First-principles data

Hf(OEt)4 adsorbed on bare β-Mo2N(001) (coverage 0.69 per nm², intact) was studied in r2SCAN+rVV10 (remark: the surface is metastable, as it has a lower form), where its min. d(O–Mo), adsorbate O to surface Mo equals 2.16 angstrom, its largest change in hafnium-oxygen bond length on adsorption equals 0.170 angstrom, its largest change in carbon-oxygen bond length on adsorption equals 0.020 angstrom and its largest change in carbon-hydrogen bond length on adsorption equals 0.015 angstrom.
amorphous indium gallium zinc oxide (In:Ga:Zn = 4:1:1 in atomic ratio) with interstitial oxygen (at a site where it rests at charge 0 as a peroxide ion, with O bonded to In at 2.21 Å, In at 2.24 Å, and O bonded to In at 2.16 Å, In at 2.19 Å, In at 2.36 Å) was studied in HSE06 (relaxed in HSE06) (remark: a learned potential made the glass; not checked against measurements, and a related check on crystals missed; the RPA puts such levels lower in energy; one site in one model), where its E_c − ε(0/-2) equals 0.68 eV.
Within PBEsol on HSE06 geometries, W at an interstitial site in 4H-carborundum (4H polytype, charge +3, spin 1/2, about Cs symmetry, nucleus: W with 6 C at 1.98 to 2.48 Å and 5 Si at 2.25 to 2.50 Å, part of the defect and with the most spin) (remark: transition-metal guests' couplings missed their lab check; much of the isotropic part may be the PAW potential's error; the PAW potential made test molecules' isotropic parts too large; the orbital term is left out, and may be large; the isotropic part lacks core polarization) is found to have an isotropic hyperfine parameter a for ¹⁸³W of -48.9 MHz.
Within r2SCAN on r2SCAN+rVV10 geometries, a Cl atom (bonded to Ti of the surface) of reacted ClF3 (split into Cl (on Ti) and 3 × F (on Ti)) on bare TiN (100) substrate (coverage 0.86 per nm²) (remark: other products may be lower) is found to have a Cl Bader charge (ground state) of -0.63 e, a Q_Bader of Cl (final state, incl. core-hole charge) of 0.01 e and a change in adsorbate Bader electron population from the ground state to the core-hole state (overestimates electron transfer) of 0.43.
a free-standing (010) slab of monoclinic (P21/c) HfO2 with 6 cation layers (with 1 HF taken up on each face per 26 Å² cell) was studied in one-shot HSE06 on r2SCAN+rVV10 orbitals and geometries (remark: not checked against measurements; sensitive to the arrangement of H; the k-mesh can miss a band edge), where its mean IE of the two faces equals 8.65 eV, its mean of the top- and bottom-surface EAs equals 2.67 eV and its theoretical band-gap energy (counting any surface states) equals 6.0 eV.
Within GGA-PBEsol, perovskite CaTiO3:La,Ga (4 La_Ca + 4 Ga_Ti per 8 f.u.) (one quasi-random cell, stress-free, space group P1, pseudocubic axes a ≤ b ≤ c, single domain at 0 K and fixed strain) (remark: the same calculation in r2SCAN+rVV10 missed its lab check; the perovskite cell's tilts and polarity may come from its cation order; the cell is polar, so this may be a frozen ferroelectric's response; r2SCAN+rVV10 overestimates undoped CaTiO3's permittivity) is found to have a large-signal permittivity along b over ±1 MV/cm of 75.0, a polarization change ΔP along b under a field of 1 MV/cm applied in the stiffer sense of 5.83 μC cm⁻², a stored energy density ∫E dP from 0 to 1 MV/cm along b, on the stiffer side of the P–E curve of 2.51 J/cm³, a P(1 MV/cm) − P(0) along the softer sense of b of 7.28 μC cm⁻² and a b-axis energy storage density (ESD) at 1 MV/cm in the softer sense of 2.98 J/cm³.
the reaction CoCl* + H* → Co* + HCl* on Co/Si-terminated CoSi(100) was studied in optB88-vdW//rev-vdW-DF2 (remark: the same calculation in rev-vdW-DF2 missed its lab check; the saddle is mainly another motion than the bond's breaking), where its E_act vs. separately adsorbed reactants equals 1.81 eV.
Within r2SCAN + Landauer transport, the symmetric tilt boundary on the (10-15) plane of hcp zirconium, rotation axis [1-210] (remark: this method missed its lab check) is found to have a RA of 2.29 fΩ m², an average reflection probability R of 57.4 % and a Landauer conductance per unit area of 0.2512 ×10¹⁵ S/m².
Ce-doped o-ZrO2 (Pca2₁) at 12.5% of the cation sites, with the dopants layered in successive adjacent cation planes perpendicular to b (stress-free, Zr28Ce4O64 cell, single domain, axis 1 the long one and 3 along the polarization as counted from fluorite) was studied in DFT-LDA (remark: not checked against measurements), where its stress-form piezoelectric constant (e33) equals -1.81 C/m2, its stress-form piezoelectric constant (e31) equals -0.50 C/m2, its stress-form piezoelectric constant (e32) equals -1.32 C/m2, its stress-form piezoelectric constant (e15) equals -0.05 C/m2 and its stress-form piezoelectric constant (e24) equals 0.80 C/m2.
C on Si's site next to P on Si's site in β-Si3N4 (space group P63/m) (charge -3, C1 symmetry, local vibrational mode: the highest of 5 found about its light atoms, mainly a stretch of N-P) was studied in HSE06 at r2SCAN's lattice (remark: the defect has a further local mode, which wasn't calculated; further local modes may be missing), where its mode frequency (harmonic) equals 1407 cm⁻¹.
polar o-phase ZrO2 with Ce on 6.25% of cation sites, the dopants occupying neighbouring cation planes one after another, perpendicular to the Pca2_1 c axis (stress-free, Zr30Ce2O64 cell, single domain, axis 1 the long one and 3 along the polarization as counted from fluorite) was studied in GGA-PBEsol (remark: not checked against measurements), where its stiffness matrix element C11 equals 352 GPa, its stiffness matrix element C22 equals 371 GPa, its stiffness matrix element C33 equals 358 GPa, its stiffness matrix element C23 equals 127 GPa, its stiffness matrix element C13 equals 113 GPa and its stiffness matrix element C12 equals 145 GPa.
Within transition-state theory on rev-vdW-DF2//r2SCAN+rVV10, the reaction N-H* + HfCp2Cl2 → N-Hf(C5H5)2Cl* + HCl (HfCp2Cl2 = dichlorobis(cyclopentadienyl)hafnium) on AlN(0001), with NH2 on three in four of the top Al atoms and NH3 on the rest (1.00 nm² cell, gas at 10 Pa) (remark: this method missed its lab check on sticking probabilities; a higher saddle may lie on the way; an upper limit; crowded by its periodic images; the polar slab has an unscreened field) is found to have a log10 of net reaction events per site per second at 150 °C, disregarding competing reactions of -16.7, a log10 of net reaction events per site per second at 250 °C, disregarding competing reactions of -13.4, a log10 of net reaction events per site per second at 350 °C, disregarding competing reactions of -11.2 and a log10 of net reaction events per site per second at 450 °C, disregarding competing reactions of -9.7.